According to r²SCAN+rVV10, Be3SiAs2Se2 (Pmc21) has a D_calc of 4.19 g/cm³, an energy above the convex hull of competing phases of 20 meV atom⁻¹ and an energy of cohesion of 4.10 eV atom⁻¹.
When ScN (Fm-3m) is measured, the refractive index is 2.46. At the r²SCANh, of the electrons alone, at long wavelengths level, B1 scandium mononitride shows an optical birefringence of 0.000 and a refractive index of 2.987.